{"compound": "Rb₄PbO₃", "space_group": "No. 61", "method": "r²SCAN shifted to the HSE06 gap", "E_onset (direct absorption, α = 1/μm) [eV]": 3.31, "computed absorption onset relative to the band gap [eV]": 0.14, "E_onset (direct absorption, α = 10/μm) [eV]": 3.47, "direct optical absorption coefficient α at λ = 589 nm [per μm]": 0.00, "limiting efficiency of a 0.5-micrometre-thick solar cell based on the direct absorption spectrum [%]": 2.2}
{"compound": "Zr₂Ni₅Ir", "space_group": "No. 55", "method": "r²SCAN", "occupation n_4d per Zr atom": 3.2, "centroid of the occupied Zr 4d PDOS (E_F = 0) [eV]": -3.10, "occupation n_3d per Ni atom": 8.8, "centroid of the occupied Ni 3d PDOS (E_F = 0) [eV]": -1.84, "occupation n_5d per Ir atom": 8.1, "centroid of the occupied Ir 5d PDOS (E_F = 0) [eV]": -3.10}
{"compound": "C₂H₂AgN₃", "space_group": "No. 2", "method": "r²SCAN+rVV10", "occupation n_1s per H atom": 0.7, "occupied H 1s band center relative to the valence band maximum [eV]": -7.33}
{"compound": "PdC10N2H10Cl4", "space_group": "C2/m", "method": "r²SCAN+rVV10", "average electron effective mass [m_e]": 3.40}
{"compound": "Sc₄Ru₇Ge₆", "space_group": "No. 229", "method": "r²SCAN", "orbital-resolved DOS at E_F for Sc 3d (eV⁻¹ per Sc atom)": 0.26, "orbital-resolved DOS at E_F for Ru 4d (eV⁻¹ per Ru atom)": 1.14, "orbital-resolved DOS at E_F for Ge 4s (eV⁻¹ per Ge atom)": 0.020, "orbital-resolved DOS at E_F for Ge 4p (eV⁻¹ per Ge atom)": 0.27}
{"compound": "Ni₁₁In₅", "space_group": "No. 10", "method": "r²SCAN", "average Bader volume per Ni atom [Å^3]": 12.5, "average Bader volume per In atom [Å^3]": 14.9}
{"compound": "K₂SnAs₂S₆", "space_group": "No. 147", "method": "r²SCAN+rVV10", "average electron effective mass [m_e]": 0.53}
{"compound": "AgCuSO4", "space_group": "I-4", "method": "r²SCAN", "computed electronic band gap [eV]": 0.51}
{"compound": "KDyMnSe₃", "space_group": "No. 63", "method": "r²SCAN+rVV10", "average Bader volume per K atom [Å^3]": 21.7, "average Bader volume per Dy atom [Å^3]": 16.3, "average Bader volume per Mn atom [Å^3]": 14.0, "average Bader volume per Se atom [Å^3]": 37.0}
{"compound": "Ba₃In₃Ga", "space_group": "No. 12", "method": "r²SCAN", "remark": "metallic, and in good metals electrons carry most of the heat", "K/G": 1.83, "v_l [km s⁻¹]": 2.92, "shear-wave speed c_s [km s⁻¹]": 1.64, "Debye sound velocity v_D [km s⁻¹]": 1.83, "Debye temperature T_D [K]": 164, "minimum lattice thermal conductivity κ_min [W m-1 K-1]": 0.31}
{"compound": "K3Np3SnSe8", "space_group": "R-3m", "method": "r²SCAN+rVV10", "Np-site μ_spin magnitude (incl. SOC) [μ_B]": 3.36}
{"compound": "CuCoTeO₆", "space_group": "No. 7", "method": "r²SCAN+U", "modulus of rigidity (G) [GPa]": 109, "Young's modulus E [GPa]": 276, "Poisson's ratio σ": 0.27, "theoretical density [g/cm3]": 6.40, "bulk modulus B [GPa]": 197, "Ranganathan–Ostoja-Starzewski anisotropy index": 1.8}